First-principles data

With HSE06, we obtain for wurtzite-structure AlN containing 12.5 at.% beryllium and 12.5 at.% silicon relative to total cations (stress-free, one quasi-random Al36Be6Si6N48 cell, single domain) (remark: not checked against measurements) an elastic stiffness constant C11 of 410 GPa, an elastic stiffness constant C12 of 136 GPa, an elastic stiffness constant C13 of 108 GPa, an elastic stiffness constant C33 of 374 GPa and an elastic stiffness constant C44 of 125 GPa.
Calculations on the 16 O atoms (those within 4 Å of the defect) at an O vacancy holding two H (charge 0; as two H on metals; the missing O was bonded to 1 In and 2 Ga; nearest metals Ga at 2.0 Å, Ga at 2.0 Å, In at 2.4 Å, Zn at 2.9 Å and Zn at 3.0 Å) in amorphous InGaZnO4 with r2SCAN (remark: not checked against measurements; a learned potential made the glass) yield an average O 1s XPS binding-energy shift (initial-state approximation, referenced to the same atoms without the defect) of 0.06 eV.
With r2SCAN on r2SCAN+rVV10 geometries, we obtain for an unsupported (110) nanosheet comprising 8 cationic layers of t-ZrO₂ (P42/nmc) (indexed on a 3.6 × 3.6 × 5.2 Å cell, bare) (remark: not checked against measurements; it may have no barrier to the lower form; only metastable) a surface energy (mean of both faces) of 1.77 J/m2, a relative energy ΔE referenced to monoclinic P21/c bulk of 445.8 meV per cation and an absolute difference in E_vac between the top and bottom surfaces of 0.02 eV.
Calculations on gaseous CF3CH2CF3 (name: 1,1,1,3,3,3-hexafluoropropane) with ωB97M-V//ωB97X-D3(BJ) (remark: unsure, as CCSD(T) disagrees) yield a vertical IE of 13.80 eV.
With RPBE ΔSCF on r2SCAN+rVV10 geometries, we obtain for a C atom (in C8H10O2Ru; bonded to 3 C and Ru; one of 2 alike) of the adsorbed product of the step Ru(dmbd)(CO)3 → Ru(dmbd)(CO)2* + CO* (dmbd = 2,3-dimethylbutadiene) on Ru(0001) (clean surface) (coverage 0.99 per nm²) (remark: its lab check passed, but had no case like this; the product may have lower forms; a charge-transfer final state, so the main line may lie higher) a C 1s binding energy (referenced to the Fermi level, calibrated to one measured line) of 284.59 eV.
Calculations on the reaction O-[C3H9Si]* + AlCl3 → O-AlCl2* + [C3H9Si]Cl at a full inhibitor layer of (dimethylamino)trimethylsilane (bound by SiMe3(NMe2) + H* → SiC3H9* + C2H7N; 2.8 per nm²), less one molecule per cell, on non-crystalline SiO₂ with 4.1 surface OH groups per square nanometer (1.45 nm² cell) with ωB97M-V//r2SCAN+rVV10 (remark: not checked against measurements; one patch of a glass that a learned potential made; the slab has a lower form) yield a transition-state energy relative to the separated reactants of -0.07 eV, an activation energy from the adsorbed state of 1.43 eV, a reaction energy to the adsorbed products, relative to the separated reactants of -0.71 eV and a reaction energy from the separated reactants to the separated products of -0.55 eV.
With HSE06, we obtain for a Cu(Ti) center in anatase titanium dioxide (I4₁/amd) (charge +1, spin 2, about Cs symmetry, nucleus: O with 2 Ti at 1.91 to 1.93 Å and 1 Cu at 1.94 Å, 1.94 Å from the atom with the most spin) (remark: a lower, rearranged state exists) a ¹⁷O A_iso of -16.4 MHz, an axial component of the ¹⁷O hyperfine tensor, (A∥ − A_iso)/2 of -5.14 MHz, a CQ(¹⁷O) of -3.98 MHz, a η of 0.25, a net spin within the atom's Voronoi cell of 0.127 electrons and a local s-channel spin population (PAW-sphere projection) of 0.009 electrons.
With PBEsol with a finer k-mesh on r2SCAN+rVV10 geometries, we obtain for a slab of hexagonal wurtzite GaN(0001) in contact on both sides with the Mo-terminated surface of short-circuited MoN(0001) electrodes (8 cation planes thick, NiAs-type MoN strained to fit the film, single domain) (remark: the same calculation in r2SCAN+rVV10 missed its lab check; an interface reacted; carriers spilled into the film in r2SCAN+rVV10, so barriers and fields reflect a pinned band edge, not the interface; includes any change in the interface's bonding) a change in the interfacial barrier EC − EF on ferroelectric switching (P away from minus toward the electrode) of -0.54 eV.
Calculations on the gas-phase reaction Mo(EtCp)(CO)2(NO) + NH3 → Mo(NH2)(CO)2(NO) + EtCpH with PBE0-D3(BJ) (remark: not checked against measurements; the saddle lies below the separated products; the barrier from the reactants' complex may be much higher) yield a HTS − ΣH(separated reactants) at 298 K, one step of 156.0 kJ/mol and an entropic term ΔS‡ of the one-step barrier at 298 K and 1 bar, measured from separated reactants of -150 J/(mol K).
Calculations on the reaction SiBr* → Br* + Si* on Mo/Si-terminated tetragonal MoSi2(110) with r2SCAN+rVV10//rev-vdW-DF2 (remark: not checked against measurements) yield an energy change of the surface reaction, each species adsorbed on its own of -0.50 eV.
Calculations on the reaction Hf(NMe2)4 → C8H23HfN4* + H* (by C-H scission, with the H going to the surface's O; Hf(NMe2)4 = tetrakis(dimethylamido)hafnium) on (110)-oriented Mo with a (2×1) superstructure of O in threefold hollows (one O per two surface Mo atoms) (1.12 nm² cell) with r2SCAN+rVV10 (remark: not checked against measurements; other bonds change too) yield a reaction energy to the adsorbed products, relative to the separated reactants of -2.54 eV.
With r2SCAN, we obtain for Si at the Σ11 (113)[1-10] symmetric tilt grain boundary in fcc Cu (substituting on the most open Cu site, one solute atom per 0.85 nm²) (remark: this method missed its lab check) a segregation energy ΔE_seg from a bulk Cu substitutional site (negative if bound) of -0.02 eV.
With r2SCAN+rVV10, we obtain for Mo(CO)6 adsorbed on a full inhibitor layer of N,N-dimethylaniline (bound by PhNMe2 → C8H10N* + ½ H2; 2.0 per nm²) on bare W(110) (1.48 nm² cell) (remark: not checked against measurements) an adsorption energy for molecular (undissociated) adsorption, negative if favourable of -0.55 eV.
With HSE06-D3(BJ)//r2SCAN+rVV10, we obtain for the reaction InMe3 → InMe2* + Me* (InMe3 = trimethylindium) on non-crystalline HfO₂ with 6.7 surface OH groups per square nanometer (1.19 nm² cell) (remark: r2SCAN+rVV10 missed its lab check on barriers; one patch of a glass that a learned potential made; the saddle may be that of another motion) an activation energy from the adsorbed state of 0.46 eV and a transition-state energy relative to the separated reactants of -0.91 eV.
Calculations on gaseous AsI2 (name: arsenic diiodide) with CCSD(T)//ωB97X-D3(BJ) (remark: not checked against measurements) yield a vertical IE of 7.96 eV and an adiabatic ionization energy of 8.00 eV.
Calculations on an O atom (bonded to 1 In, 1 Ga and 1 Zn; 2.57 Å from the defect) at interstitial H (charge -1; as H on metal; nearest metals Ga at 1.6 Å, In at 2.2 Å, Zn at 2.5 Å, In at 3.4 Å and Ga at 3.5 Å) in amorphous oxide with a metal composition of In:Ga:Zn = 1:1:4 with LAK on r2SCAN geometries (remark: such values missed their lab check; a learned potential made the glass; usually not the lowest form at this charge; includes a lasting rearrangement of the glass) yield an oxygen-17 quadrupolar coupling C_Q of 4.92 MHz.
With r2SCAN + Boltzmann transport with a constant mean free path, we obtain for monoclinic cobalt monogermanide (C2/m) (r2SCAN structure, axes b < c < a) (remark: this method missed its lab check; so anisotropic that a polycrystal's value can lie far from the mean) a direction-averaged ordinary low-field Hall coefficient RH at 295 K (negative for electrons) of 0.546 ×10⁻¹⁰ m³/C.
Calculations on polar o-Hf₀.₅Zr₀.₅O₂ with 9.38% of the cations replaced by Pb and 4.69% of the O sites left vacant as compensation (stress-free, one quasi-random Zr15Hf14Pb3O61 cell, uniform polarization reversal with oxygen crossing the cation planes, through Pbcm) with r2SCAN+rVV10 yield a mean displacement of the anion sublattice relative to the cation sublattice of 0.661 Å and an anion effective charge Z_eff averaged over its displacement of -2.09 e.
With transition-state theory on rev-vdW-DF2//r2SCAN+rVV10, we obtain for the reaction Ru(tmm)(CO)3 → Ru(tmm)(CO)2* + CO* (Ru(tmm)(CO)3 = tricarbonyl(trimethylenemethane)ruthenium) at a full inhibitor layer of 3-hexyne (bound by hexyne → C6H9* + H*; 2.6 per nm²) on bare C54-TiSi2(001) (1.57 nm² cell, gas at 10 Pa) (remark: not checked against measurements; an unconfirmed saddle; the product can fall back, so it assumes a further step that takes 1 s; the slab has a lower form; with estimated vibrations) a common logarithm of the net per-site reaction rate in s⁻¹ at 150 °C, competition from other reactions ignored of -18.9, a common logarithm of the net per-site reaction rate in s⁻¹ at 250 °C, competition from other reactions ignored of -18.2 and a common logarithm of the net per-site reaction rate in s⁻¹ at 350 °C, competition from other reactions ignored of -17.7.
Calculations on the aqueous half-reaction [Cu(C7H3NO4)(H2O)2] + e⁻ ⇌ [Cu(C7H3NO4)(H2O)]⁻ + H2O (ligand, in any protonation state: dipicolinate) with r2SCAN-D4/SMD//B3LYP-D4 with no outer waters and a literature proton hydration energy (remark: the same calculation in ωB97M-V/SMD missed its lab check; the method's mean absolute error on like measurements is 0.26 V) yield an E° vs SHE of -0.41 V.
Calculations on the gas-phase reaction Sn(tBu)(NMe2)3 → Sn(tBu)(NMe2)2 + NMe2 with r2SCAN-D4//PBE0-D3(BJ) (remark: not checked against measurements) yield a BDE_298 of 195.6 kJ/mol.
With HSE06, we obtain for a Sb(Al) center in alpha-aluminum fluoride (remark: a charge may not be stable) a no-phonon line energy for electron trapping by the defect in charge state +1 of 6.46 eV, a dFC (electron capture, initial charge state +1) of 2.17 eV, an avg. phonon energy (e⁻ capture at q = +1) of 83 meV, a lower bound to the Huang-Rhys S factor for electron capture at a centre in charge state +1 of 26.3, a classical NMP barrier (e⁻ capture, initial charge state +1) of 2.11 eV and a vertical emission energy for radiative electron capture by the +1 state of 4.29 eV.
Calculations on a V(Zr) center in monoclinic HfZrO₄ (HZO) (Pc) (net spin 1 μB at charge -3 and 0 μB at charge -4, in a metastable form at charge -4) with HISS (remark: one charge is never the lowest (negative U); such values missed their lab check) yield a reorganization energy in charge state -3, from the optimized geometry of charge state -4 of 1.71 eV, a HR factor, q = -3, starting at the q = -4 geometry of 47, a 1D effective phonon energy ħΩ, charge -3, -3/-4 CCD of 33 meV, a reorganization energy in charge state -4, from the optimized geometry of charge state -3 of 1.79 eV, a HR factor, q = -4, starting at the q = -3 geometry of 46 and a 1D effective phonon energy ħΩ, charge -4, -3/-4 CCD of 35 meV.
With LAK on r2SCAN geometries, we obtain for an O atom (bonded to 1 In, 1 Ga and 2 Zn; 2.57 Å from the defect) at an O vacancy (charge 0; the missing O was bonded to 1 In, 2 Ga and 1 Zn; nearest metals Ga at 1.6 Å, Ga at 1.7 Å, Zn at 1.8 Å, In at 2.8 Å and Ga at 3.2 Å) in amorphous oxide with a metal composition of In:Ga:Zn = 1:3:6 (remark: such values missed their lab check; a learned potential made the glass) an oxygen-17 quadrupolar coupling C_Q of -2.69 MHz.